{"compound": "Cl-covered Ru(0001) (6.0 Cl atoms per nm² on the terrace)", "system": "etch step *RuO + *Cl → RuOCl(g) (the Ru is an adatom, and takes Cl from the terrace), in-plane supercell area: 1.01 nm2", "method": "r2SCAN+rVV10", "remark": "other bonds change too", "Bader charge of the reacting Cl atom at the transition state [e]": -0.46}